First-principles data

Q: What does RPBE + dilute-defect thermodynamics give for lanthanum disilicide [I4$_{1}$/amd] (Si excess of 0.2 at.%) (remark: the same calculation in r2SCAN missed its lab check on diffusion in compounds; a lower path may exist)?
A: The effective activation energy at 300 °C of diffusion by the La vacancy, formation plus migration (along c) is 3.02 eV, the effective activation energy at 300 °C of diffusion by the divacancy, formation plus migration (along c) is 2.78 eV, the effective activation energy at 300 °C of diffusion by the La interstitial, formation plus migration (along c) is 8.63 eV and the effective activation energy at 300 °C of diffusion by the Si interstitial, formation plus migration (along c) is 2.72 eV.